{"formula": "Heusler TiFe2Sn", "sg": "Fm-3m", "case": "+1.8% shear strain between [001] and [110]", "xc": "PBEsol+SOC", "DOS within ~0.2 eV of EF [states/eV per atom]": 0.268, "average electron speed at the Fermi level [10⁵ m/s]": 1.520}
{"formula": "ordered CaPd₂Si₀.₅Ge₀.₅As", "sg": "Amm2, No. 38", "xc": "DFT (PBEsol)", "DOS within ~0.2 eV of EF [states/eV per atom]": 0.442}
{"formula": "Ti₄N₂PSe", "sg": "P-6m2, No. 187", "xc": "DFT (PBEsol)", "DOS within ~0.2 eV of EF [states/eV per atom]": 0.371, "polycrystalline shear modulus in the Voigt-Reuss-Hill approximation [GPa]": 130.3, "Young's modulus E in the Hill approximation [GPa]": 320.2, "stiffness matrix element C11 [GPa]": 338.7, "stiffness matrix element C12 [GPa]": 99.15, "stiffness matrix element C13 [GPa]": 134.6}
{"formula": "Ni₂AgTa", "sg": "I4/mmm, No. 139", "xc": "DFT (r2SCAN)", "DOS within ~0.2 eV of EF [states/eV per atom]": 0.829, "average electron speed at the Fermi level [10⁵ m/s]": 2.617}
{"formula": "AlCo₂Mn", "sg": "Fm-3m, No. 225", "case": "+2.4% biaxial strain in the (111) plane", "xc": "OFR2", "DOS within ~0.2 eV of EF [states/eV per atom]": 0.554, "average electron speed at the Fermi level [10⁵ m/s]": 1.721, "spin polarization P close to the Fermi level [%]": 70.42, "largest atomic spin magnetic moment [μ_B]": 2.739, "E_strain [meV per atom]": 17.74, "average in-plane stress (tensile positive) [GPa]": 10.73}
{"formula": "AlTi₂N", "sg": "P6₃/mmc, No. 194", "case": "-2% uniaxial strain along [1-100]", "xc": "DFT (r2SCAN)", "DOS within ~0.2 eV of EF [states/eV per atom]": 0.450, "E_strain [meV per atom]": 5.112, "uniaxial stress (+ tensile, − compressive) [GPa]": -6.340}
{"formula": "Ga₃RuSr", "sg": "I4mm, No. 107", "xc": "DFT (PBEsol)", "DOS within ~0.2 eV of EF [states/eV per atom]": 0.543, "polycrystalline shear modulus in the Voigt-Reuss-Hill approximation [GPa]": 27.07, "Young's modulus E in the Hill approximation [GPa]": 71.83, "stiffness matrix element C11 [GPa]": 100.7, "stiffness matrix element C12 [GPa]": 31.76, "stiffness matrix element C13 [GPa]": 64.72}
{"formula": "In₂Rh", "sg": "Fm-3m, No. 225", "xc": "r²SCAN-L", "remark": "doubtful", "DOS within ~0.2 eV of EF [states/eV per atom]": 0.530}
{"formula": "Sb₂Al₃N₅", "sg": "I-4m2, No. 119", "case": "at 3 GPa", "xc": "DFT (r2SCAN)", "DOS within ~0.2 eV of EF [states/eV per atom]": 0.197}
{"formula": "Al₄N₃P", "sg": "P3m1, No. 156", "case": "at 12 GPa", "xc": "DFT (PBEsol)", "DOS within ~0.2 eV of EF [states/eV per atom]": 0.117}
{"formula": "AgAu5Cd2", "sg": "I4/mmm", "xc": "DFT (r2SCAN)", "DOS within ~0.2 eV of EF [states/eV per atom]": 0.272}
{"formula": "Ga2Sb2SeSTe4", "sg": "P2/m", "xc": "r²SCAN+D4", "remark": "doubtful", "DOS within ~0.2 eV of EF [states/eV per atom]": 0.388}